Within HSE06+D3, BiCs5O in #71 is found to have a volume of 40.6 Å³/atom.
Within r2SCAN+rVV10, Zn2InPN4 in Pmn21 is found to have a volume of 11.4 Å³/atom.
Ni3GeH in #221 was studied in r2SCAN+rVV10, where its volume equals 9.2 Å³/atom.
Li2SrBr4 in C2/m was studied in r2SCAN+rVV10, where its volume equals 29.8 Å³/atom.